CH3CH2CH2* → CH3CH2CH* + H* step on ruthenium/silicon-terminated CsCl-type RuSi(110) by RPBE//rev-vdW-DF2 (remark: not checked against measurements) → reaction energy with each species adsorbed separately 0.54 eV
amorphous oxide of In and Ga in the atomic ratio 1:1, Ga atom (bonded to 4 O; 3.75 Å from the defect) at interstitial H (charge -1; as a hydroxyl; nearest metals In at 2.4 Å, Ga at 2.5 Å, In at 2.5 Å, In at 2.7 Å and Ga at 3.0 Å) by DFT-r2SCAN (remark: such values missed their lab check; a learned potential made the glass; metals trap two of the electrons, and in HSE06 such forms are almost never as stable as charge +1; includes a lasting rearrangement of the glass) → C_Q (e²qQ/h) of ⁷¹Ga -22.3 MHz, electric field gradient asymmetry parameter 0.24
amorphous oxide of In and Ga in the atomic ratio 3:1, O atom (of a hydroxyl; neighbours Ga at 1.93 Å (which has 4 O), In at 2.23 Å (6 O); H at 0.980 Å; 0.98 Å from the defect) at interstitial H (charge +1; as a hydroxyl; nearest metals Ga at 2.5 Å, In at 2.7 Å, Ga at 2.9 Å, Ga at 3.2 Å and In at 3.2 Å) by DFT-r2SCAN (remark: such values missed their lab check; a learned potential made the glass; the sign means little, as η is near 1) → oxygen-17 quadrupolar coupling C_Q 5.98 MHz, electric field gradient asymmetry parameter 0.95
H interstitial near the amorphous HfO2/amorphous In3GaZn2O8 interface, depth of 6.2 Å in amorphous HfO2 from interface 2, 1 O neighbor(s) in charge state +1, 3 Hf neighbor(s) in charge state -1 by DFT-HSE06 (remark: one site in one model; the H stays a proton, with its electrons on the stack's own atoms; a charge may be bound only by the small cell; this method missed its lab check) → isotropic HFCC (177Hf) of the atom with the largest spin population, charge state 0 57.5 MHz
gaseous ZnMe(NEt2), name: (diethylamido)(methyl)zinc by ωB97M-V without VV10//ωB97X-D3(BJ) (remark: not checked against measurements) → electronic contribution to the mean static polarizability 14.8 Å^3
bare Si(100), with buckled dimers (p(2×2)), surface Si atom (bonded to 3 Si, and to F of the adsorbate; 0.3 Å below the adsorbate-free surface's top heavy atom; one of 3 alike) beside reacted ClF3 (split into Cl (on Si) and 3 × F (on Si)), coverage 0.85 per nm² by PBEsol ΔSCF on r²SCAN+rVV10 geometries (remark: other products may be lower) → BE(Si 2p3/2) relative to E_vac of the surface prior to adsorption (single-line experimental calibration) 105.41 eV, Si 2p3/2 chemical shift referenced to the substrate's own Si 2p3/2 line 1.07 eV
the reaction SiH2(CH3)2* → SiH(CH3)2* + H* on Mo(110) by rev-vdW-DF2 (remark: not checked against measurements) → reaction energy with each species adsorbed separately -0.31 eV
CH2CHCHO on Ni(111) by detailed balance with unit sticking on r²SCAN+rVV10//rev-vdW-DF2 (remark: the same calculation in rev-vdW-DF2 missed its lab check on binding energies) → common logarithm of the desorption rate coefficient k_des in s⁻¹ at 200 °C -5.2, common logarithm of the desorption rate coefficient k_des in s⁻¹ at 300 °C -1.1, common logarithm of the desorption rate coefficient k_des in s⁻¹ at 400 °C 1.7
the gas-phase dissociation CH2(SiH3)2⁺ → SiH3CH2SiH2 + H⁺, parent molecule: 1,3-disilapropane by ωB97M-V//ωB97X-D3(BJ) (remark: not checked against measurements) → 0 K dissociation energy 7.45 eV
ZnO, C on the O site by DD-RSH-CAM → d_min(C–Zn), q = 0 2.02 Å, off-center distance of the C dopant, charge state 0 0.05 Å, d_min(C–Zn), q = -1 1.97 Å, off-center distance of the C dopant, charge state -1 0.04 Å
bare W(110), reaction SiH3(NiPr2) → SiH2(NiPr2)* + H* (SiH3(NiPr2) = (diisopropylamino)silane) at a full inhibitor layer of butanethiol (bound by BuSH → C4H9* + S* + ½ H2; 2.7 per nm²), less one molecule per cell,, 1.48 nm² cell by r²SCAN+rVV10 (remark: not checked against measurements; from a constrained structure, not a true saddle) → energy of the transition state with respect to the separated reactants -3.04 eV, activation energy from the adsorbed state 0.12 eV
the reaction CH3CHC(O)CHCHC* + O* → CH2CHC(O)CHCHC* + OH* on Rh(211) by r²SCAN+rVV10//rev-vdW-DF2 (remark: not checked against measurements; the slab's lower magnetic state isn't used) → reaction energy with each species adsorbed separately -0.61 eV